First-principles data

1. β-Si₃N₄, Oᵢ–Hf_{Si} complex, spin-polarized, total moment 1 μB at charge state -1 and 0 μB at charge state -2, not the lowest-energy structure but a metastable one at charge state -2: HISS + one-dimensional multiphonon theory with HSE06 coupling (remark: one charge is never the lowest (negative U); such values missed their lab check badly, and real capture can be far faster) direct non-radiative multiphonon capture cross-section for electrons at 300 K, defect initially in charge state -1 1.8e-24 cm²
2. monoclinic HfO₂ (P2₁/c), Vac_{O}–Mg_{Hf} complex, O site with Hf coordination number 4 and average bond distance 2.20 Å, supercell moment 1 μB for charge -1, 0 μB for charge -2, metastable atomic arrangement for charge -1: r2SCAN + one-dimensional multiphonon theory with HSE06 coupling (remark: depends on where the coupling is taken; such values missed their lab check badly, and real capture can be far faster) direct non-radiative multiphonon capture cross-section for electrons at 300 K, defect initially in charge state -1 1e-17 cm²
3. Ge-I, Pd_{Ge} defect, spin state with total moment 1 μB for defect charge +1 and 0 μB for defect charge 0: HISS + one-dimensional multiphonon theory with HSE06 coupling (remark: the spin is unsure; such values missed their lab check badly, and real capture can be far faster) hole capture cross section by direct multiphonon emission at 300 K for the defect in charge state 0 6.3e-14 cm²
4. tetragonal SrTiO3 (I4/mcm), vacancy of Ti, net spin 1 μB at charge -1 and 0 μB at charge -2, in a metastable form at charge -2: HISS + one-dimensional multiphonon theory with HSE06 coupling (remark: one charge is never the lowest (negative U); depends on the cell's size; may include a distortion of the host itself; other routes probably dominate; such values missed their lab check badly, and real capture can be far faster) direct non-radiative multiphonon capture cross-section for electrons at 300 K, defect initially in charge state -1 8.5e-17 cm²
5. zinc blende GaAs (F4̄3m), Cl_{As} defect, spin state with total moment 0 μB for defect charge +2 and 1 μB for defect charge +1: DD-r2SCAN + one-dimensional multiphonon theory with HSE06 coupling (remark: one charge is never the lowest (negative U); from an extrapolated curve; such values missed their lab check badly, and real capture can be far faster) hole capture cross section by direct multiphonon emission at 300 K for the defect in charge state +1 3e-19 cm²
6. 4H-SiC (P6₃mc), Al_{C} defect, C_k site, net magnetic moment 1 μB when the charge is +4 and 2 μB when it is +3: DD-r2SCAN + one-dimensional multiphonon theory with HSE06 coupling (remark: it has rearranged away from the named sites; the spin is unsure; one vibration describes it poorly; the repulsion is overstated; such values missed their lab check badly, and real capture can be far faster) hole capture cross section by direct multiphonon emission at 300 K for the defect in charge state +3 1.1e-23 cm²
7. wurtzite AlN (P6₃mc), Vac_{N}–Vac_{Al} complex, spin state with total moment 0 μB for defect charge +2 and 1 μB for defect charge +1: HISS + one-dimensional multiphonon theory with HSE06 coupling (remark: the spin is unsure; may be a broken-symmetry spin state; from an extrapolated curve; such values missed their lab check badly, and real capture can be far faster) hole capture cross section by direct multiphonon emission at 300 K for the defect in charge state +1 3.5e-21 cm²
8. wurtzite GaN (P63mc), Li on Ga's site next to S on N's site, net spin 1 μB at charge 0 and 0 μB at charge -1: r2SCAN + one-dimensional multiphonon theory with HSE06 coupling (remark: from an extrapolated curve; near or past the s-wave limit, so it only shows fast capture; such values missed their lab check badly, and real capture can be far faster) hole capture cross section by direct multiphonon emission at 300 K for the defect in charge state -1 5.5e-13 cm²
9. beta-Ga2O3 (C2/m), S on O's site next to a vacancy of Ga, on the Ga site with 4 O neighbours at a mean 1.84 Å and the O site with 4 Ga neighbours at a mean 2.01 Å, net spin 1 μB at charge +2 and 0 μB at charge +1, in a metastable form at charge +2 and +1: HSE06 + one-dimensional multiphonon theory (remark: it has rearranged away from the named sites; one charge is never the lowest (negative U); the same atoms are lower as another defect; the host also self-traps holes; the repulsion is overstated; such values missed their lab check badly, and real capture can be far faster) hole capture cross section by direct multiphonon emission at 300 K for the defect in charge state +1 1.5e-21 cm², hole capture cross section by direct multiphonon emission at 150 K for the defect in charge state +1 3.8e-23 cm², hole capture cross section by direct multiphonon emission at 450 K for the defect in charge state +1 9.4e-21 cm², Cp (300 K, direct multiphonon capture, defect charge q = +1 before capture) 9.2e-15 cm³/s, activation energy of the hole capture cross section near 300 K for charge state +1 0.12 eV
10. zincite (ZnO), Hᵢ–Cu_{Zn} complex, spin state with total moment 1 μB for defect charge +1 and 0 μB for defect charge 0: HSE06 + one-dimensional multiphonon theory (remark: other routes probably dominate; depends on where the coupling is taken; such values missed their lab check badly, and real capture can be far faster) hole capture cross section by direct multiphonon emission at 300 K for the defect in charge state 0 1e-18 cm², hole capture cross section by direct multiphonon emission at 150 K for the defect in charge state 0 3.5e-19 cm², hole capture cross section by direct multiphonon emission at 450 K for the defect in charge state 0 2.2e-18 cm², Cp (300 K, direct multiphonon capture, defect charge q = 0 before capture) 9.1e-12 cm³/s, activation energy of the hole capture cross section near 300 K for charge state 0 0.05 eV
11. anatase TiO₂, Vac_{Ti} defect, spin-polarized, total moment 1 μB at charge state -1 and 0 μB at charge state -2, not the lowest-energy structure but a metastable one at charge state -2: HSE06 + one-dimensional multiphonon theory (remark: one charge is never the lowest (negative U); the host also self-traps holes; from an extrapolated curve; other routes probably dominate; such values missed their lab check badly, and real capture can be far faster) hole capture cross section by direct multiphonon emission at 300 K for the defect in charge state -2 5.9e-16 cm², hole capture cross section by direct multiphonon emission at 150 K for the defect in charge state -2 8.5e-16 cm², hole capture cross section by direct multiphonon emission at 450 K for the defect in charge state -2 5.7e-16 cm², Cp (300 K, direct multiphonon capture, defect charge q = -2 before capture) 5.6e-09 cm³/s, activation energy of the hole capture cross section near 300 K for charge state -2 -0.01 eV
12. monoclinic ZrO₂, Nᵢ defect, spin-polarized, total moment 1 μB at charge state 0 and 0 μB at charge state -1, not the lowest-energy structure but a metastable one at charge state 0: r2SCAN + one-dimensional multiphonon theory with HSE06 coupling (remark: one charge is never the lowest (negative U); depends on where the coupling is taken; such values missed their lab check badly, and real capture can be far faster) direct non-radiative multiphonon capture cross-section for electrons at 300 K, defect initially in charge state 0 2e-19 cm²
13. zinc blende GaP (F4̄3m), Cl_{P} defect, spin state with total moment 1 μB for defect charge +1 and 0 μB for defect charge 0: HSE06 + one-dimensional multiphonon theory (remark: one charge is never the lowest (negative U); one vibration describes it poorly; from an extrapolated curve; such values missed their lab check badly, and real capture can be far faster) hole capture cross section by direct multiphonon emission at 300 K for the defect in charge state 0 9.9e-15 cm², hole capture cross section by direct multiphonon emission at 150 K for the defect in charge state 0 1.6e-14 cm², hole capture cross section by direct multiphonon emission at 450 K for the defect in charge state 0 7e-15 cm², Cp (300 K, direct multiphonon capture, defect charge q = 0 before capture) 1.4e-07 cm³/s, activation energy of the hole capture cross section near 300 K for charge state 0 -0.02 eV
14. C-type Y₂O₃, Si_{Y} defect, Y site type: 6 × O at mean 2.28 Å, spin polarization 0 μB at q = +1 and 1 μB at q = 0: HISS + one-dimensional multiphonon theory with HSE06 coupling (remark: one charge is never the lowest (negative U); the carrier changes its orbital on the way; from an extrapolated curve; near or past the s-wave limit, so it only shows fast capture; depends on where the coupling is taken; such values missed their lab check badly, and real capture can be far faster) direct non-radiative multiphonon capture cross-section for electrons at 300 K, defect initially in charge state +1 4.2e-13 cm²
15. alpha-Al2O3 (R-3c), interstitial Al, net spin 1 μB at charge 0 and 0 μB at charge -1, in a metastable form at charge 0: r2SCAN + one-dimensional multiphonon theory with HSE06 coupling (remark: such values missed their lab check badly, and real capture can be far faster) direct non-radiative multiphonon capture cross-section for electrons at 300 K, defect initially in charge state 0 3.7e-16 cm²
16. B1 MgO, Au_{Mg} defect, spin state with total moment 2 μB for defect charge +1 and 1 μB for defect charge 0: HISS + one-dimensional multiphonon theory with HSE06 coupling (remark: the spin is unsure; the carrier changes its orbital on the way; other routes probably dominate; such values missed their lab check badly, and real capture can be far faster) hole capture cross section by direct multiphonon emission at 300 K for the defect in charge state 0 2e-24 cm²